{"formula": "wurtzite AlN with Mg on 12.5% of the cation sites and Ti on 12.5% of the cation sites", "case": "stress-free, one quasi-random Al36Mg6Ti6N48 cell", "xc": "HSE06", "remark": "not checked against measurements", "lattice constant a [Å]": 3.170, "lattice constant c [Å]": 4.981}
{"formula": "step SiI* + H* → HI* + Si* on the (321) facet of Mo", "xc": "optB88-vdW//rev-vdW-DF2", "remark": "not checked against measurements", "reaction energy (each species adsorbed separately) [eV]": 0.30}
{"formula": "one manganese atom on an unsupported, defect-free monolayer of 1T-ZrS₂", "xc": "r²SCAN+rVV10", "remark": "this method missed its lab check; may not be converged", "binding energy (at its deepest site, against the free atom, positive if bound) [eV]": 2.81, "energy relative to the free atom (at the transition state for passing through) [eV]": 0.09, "energy relative to bulk Mn (at its deepest site) [eV]": 0.65, "energy relative to bulk Mn (at the transition state for passing through) [eV]": 3.54}
{"formula": "Cu substituting for Ga, with H added, near the a-Al₂O₃/a-InGaZnO₄ interface", "case": "1.9 Å into the amorphous InGaZnO4 from interface 1", "xc": "HSE06", "remark": "one site in one model; a metastable level; the glass itself may hold the carrier; includes a wider rearrangement of the stack; its depth differs with its charge; this method missed its lab check", "transition level above valence band of amorphous InGaZnO4 (+2/+1) [eV]": 0.86}
{"formula": "Ni(iPr-amd)2 adsorbed on Ni/Si-terminated NiSi(111) precovered with 2.6 H per nm²", "case": "1.54 nm² cell, iPr-amd: N,N'-diisopropylacetamidinate", "xc": "rev-vdW-DF2", "remark": "this method missed its lab check on clean surfaces; the surface itself rearranges; the layer rearranges into a higher form than its reference, and a lower one may exist", "adsorption energy (negative if bound) [eV]": -2.93}
{"formula": "a-SiO₂ with an OH site density of 4.1 sites/nm²", "case": "reaction [C2H3O2]* + CoCp2 → C5H5* + [C2H3O2]Co(C5H5) (CoCp2 = bis(cyclopentadienyl)cobalt) at a full inhibitor layer of acetic acid (bound by AcOH + OH* → C2H3O2* + H2O; 3.4 per nm²), 1.45 nm² cell, gas at 10 Pa", "xc": "transition-state theory on optB88-vdW//r²SCAN+rVV10", "remark": "not checked against measurements; a higher saddle may lie on the way; from a constrained structure, not a true saddle; one patch of a glass that a learned potential made; the slab has a lower form; with estimated vibrations", "log10 of the net rate per site in s⁻¹, ignoring competing reactions (150 °C)": -9.8, "log10 of the net rate per site in s⁻¹, ignoring competing reactions (250 °C)": -8.2, "log10 of the net rate per site in s⁻¹, ignoring competing reactions (350 °C)": -7.1}
{"formula": "gas-phase dissociative ionization e⁻ + AlH3(py) → AlH2(py)⁺ + H + 2 e⁻", "case": "py: pyridine", "xc": "r²SCAN-D4//ωB97X-D3(BJ)", "remark": "not checked against measurements", "thermochemical threshold energy at 0 K [eV]": 8.63}
{"formula": "isolated neutral N–Zr atom pair", "case": "lowest electronic state found, spin-unrestricted", "xc": "scalar-relativistic ωB97M-V", "remark": "unlike r2SCAN's", "net number of unpaired spins (0.8 Å apart)": 1}
{"formula": "a-Al₂O₃ with F coverage of 7.2 nm⁻²", "case": "N atom (bonded to N) of intact adsorbed N2O, coverage 0.90 per nm²", "xc": "HSE06 ΔSCF on r²SCAN+rVV10 geometries", "remark": "not checked against measurements; one small patch, and a learned potential made the glass; the surface is metastable, as it has a lower form; less sure, as electrons probably drifted into a level that the hole pulls down", "core-level N 1s binding-energy shift (relative to N bonded to N in gaseous N2O) [eV]": 1.00}
{"formula": "second transition state in the aqueous cleavage of the Si-H bond of Si(GeH3)(SiH3)(OH)-H (a cluster model of SiGe) by OH⁻", "case": "3 further explicit waters, etchant at 1 mol/L, associative path; at this point: Si-H breaks and 2 H transfers", "xc": "B3LYP-D4/C-PCM", "Si-H distance (bond to the leaving group) [Å]": 2.749, "magnitude of the imaginary frequency [cm-1]": 929}
{"formula": "gaseous GaFBr⁻", "case": "singlet, anion of: bromofluorogallium", "xc": "ωB97X-D3(BJ)", "Ga-F distance [Å]": 1.855, "Ga-Br distance [Å]": 2.579, "Br-Ga-F angle [degrees]": 97}
{"formula": "hydrogenated amorphous silicon carbonitride (SiCN:H) with 39% H (modelled as Si36N22C28H54)", "case": "reaction Si-C + NH3 → Si-NH2 + H-C of one molecule with one Si-C bond, at one 1.92 Å bond picked for a low transition state, with the attacked Si bonded to 2 N and 2 C, and the leaving C to 1 H and 3 Si at angles of 93°, 102° and 146° to the bond, at the transition state", "xc": "r²SCAN+rVV10", "remark": "the glass is a bond-switching model", "Bader charge of the attacked Si [e]": 2.88, "Bader charge of the leaving C [e]": -1.97, "Bader charge of the molecule's N [e]": -1.50, "Bader charge of the transferred H [e]": 0.48}
{"formula": "ordered In₀.₇₅Al₀.₂₅As", "sg": "P4̄3m", "case": "Ru interstitial, an ordered alloy", "xc": "r²SCAN+rVV10 with HSE06 band edges", "remark": "a lower state may be missing; such peaks were too low in GaN", "emission peak if radiative (electron capture at charge +2) [eV]": 0.46}
{"formula": "Pt in place of one Si atom 4.6 Å below the Si-terminated NiSi2(111) surface", "xc": "RPBE on rescaled rev-vdW-DF2 geometries", "remark": "the same calculation in rev-vdW-DF2 missed its lab check on pure metals", "substitution energy (Pt taken from solid Pt, Si returned to solid Si) [eV]": -0.65}
{"formula": "amorphous InGaZnO4 of low density (5.24 g/cm³)", "case": "O atom (bonded to 1 In and 2 Ga at 1.86 to 2.03 Å), defect-free, quenched sample 4", "xc": "r²SCAN with semicore states", "remark": "such values missed their lab check; a learned potential made the glass", "quadrupole coupling C_Q of ¹⁷O [MHz]": 5.18}
{"formula": "bare Ir(111) surface", "case": "Si atom (bonded to H and 3 Cl, and to Ir of the surface) of intact adsorbed SiHCl3, coverage 0.98 per nm²", "xc": "r²SCAN on r²SCAN+rVV10 geometries", "remark": "partly dissociated, with a bond stretched by over 18%; at best metastable, as a reacted form is lower", "Bader charge of Si (ground state) [e]": 2.24, "Bader charge of Si (with the core hole, counting its charge) [e]": 1.25, "adsorbate's gain of Bader electrons with the core hole (which overstates the charge transfer)": 1.23}